A Hg-on-Zr substitution in monoclinic ZrO2 (charge -1, spin 1/2, about C1 symmetry, nucleus: Zr with 7 O at 2.01 to 2.33 Å, 4.67 Å from the atom with the most spin) was studied in DD-PBE0 on HSE06 geometries (remark: this charge is never the stable one; the isotropic part is numerically unsure by about 3 MHz; the isotropic part lacks core polarization), where its isotropic hyperfine parameter a for zirconium-91 equals -15.6 MHz.